Simulation summary

crystal	system	theory	remark	result
a-InGaO (In:Ga = 1:1)	metal with a share of the trapped electrons at interstitial H (charge -1; with two electrons trapped on metals)	LAK on r2SCAN geometries	such values missed their lab check, which had only other elements; a learned potential made the glass; some sites may ionize in a larger cell; some sites aren't minima in HSE06; most sites include a lasting rearrangement of the glass; most sites are probably less stable than at charge +1	11-site mean of the magnitude of C_Q = eQV_zz/h for In-115 bound to 5 O 276 MHz
amorphous indium gallium zinc oxide with an atomic ratio of In:Ga:Zn = 3:2:1	metal with a share of the trapped electrons at an O vacancy holding one H (charge -1; with two electrons trapped on metals)	LAK on r2SCAN geometries	such values missed their lab check, which had only other elements; a learned potential made the glass; most sites may ionize in a larger cell; some sites include a lasting rearrangement of the glass; most sites are probably less stable than at charge +1	¹¹⁵In NMR quadrupolar coupling magnitude abs(C_Q), averaged over 39 In sites 257 MHz; lower end of the range of ¹¹⁵In C_Q magnitudes at 39 indium sites 125 MHz; ¹¹⁵In C_Q magnitude (max. of 39 In sites) 429 MHz; standard deviation (1σ) of the magnitude of the ¹¹⁵In quadrupolar coupling constant C_Q over 39 In sites 83 MHz; 10-site mean of the magnitude of C_Q = eQV_zz/h for In-115 bound to 3 O 327 MHz; 14-site mean of the magnitude of C_Q = eQV_zz/h for In-115 bound to 4 O 257 MHz
amorphous In-Ga-Zn oxide (In:Ga:Zn = 2:1:3)	metal with a share of the trapped electrons at an O vacancy (charge 0)	HSE06 on r2SCAN geometries	such values missed their lab check, which had only other elements; a learned potential made the glass; some sites may ionize in a larger cell; some sites include a lasting rearrangement of the glass	¹¹⁵In NMR quadrupolar coupling magnitude abs(C_Q), averaged over 24 In sites 256 MHz; lower end of the range of ¹¹⁵In C_Q magnitudes at 24 indium sites 82 MHz; ¹¹⁵In C_Q magnitude (max. of 24 In sites) 472 MHz; standard deviation (1σ) of the magnitude of the ¹¹⁵In quadrupolar coupling constant C_Q over 24 In sites 98 MHz; 4-site mean of the magnitude of C_Q = eQV_zz/h for In-115 bound to 3 O 336 MHz; 15-site mean of the magnitude of C_Q = eQV_zz/h for In-115 bound to 4 O 241 MHz
a-InZnO (In:Zn = 1:3)	metal with a share of the trapped electrons at interstitial H (charge -1; with two electrons trapped on metals)	r²SCAN	such values missed their lab check, which had only other elements; a learned potential made the glass; most sites may ionize in a larger cell; most sites include a lasting rearrangement of the glass; most sites are probably less stable than at charge +1	¹¹⁵In NMR quadrupolar coupling magnitude abs(C_Q), averaged over 25 In sites 218 MHz; lower end of the range of ¹¹⁵In C_Q magnitudes at 25 indium sites 115 MHz; ¹¹⁵In C_Q magnitude (max. of 25 In sites) 392 MHz; standard deviation (1σ) of the magnitude of the ¹¹⁵In quadrupolar coupling constant C_Q over 25 In sites 84 MHz; 7-site mean of the magnitude of C_Q = eQV_zz/h for In-115 bound to 3 O 312 MHz; 15-site mean of the magnitude of C_Q = eQV_zz/h for In-115 bound to 4 O 191 MHz
amorphous In₂O₃ (a-In₂O₃)	metal with a share of the trapped electrons at interstitial H (charge -1; with two electrons trapped on metals)	LAK on r2SCAN geometries	such values missed their lab check, which had only other elements; a learned potential made the glass; most sites may ionize in a larger cell; some sites aren't minima in HSE06; most sites include a lasting rearrangement of the glass; most sites are probably less stable than at charge +1	¹¹⁵In NMR quadrupolar coupling magnitude abs(C_Q), averaged over 63 In sites 234 MHz; lower end of the range of ¹¹⁵In C_Q magnitudes at 63 indium sites 59 MHz; ¹¹⁵In C_Q magnitude (max. of 63 In sites) 447 MHz; standard deviation (1σ) of the magnitude of the ¹¹⁵In quadrupolar coupling constant C_Q over 63 In sites 82 MHz; 10-site mean of the magnitude of C_Q = eQV_zz/h for In-115 bound to 3 O 316 MHz; 41-site mean of the magnitude of C_Q = eQV_zz/h for In-115 bound to 4 O 228 MHz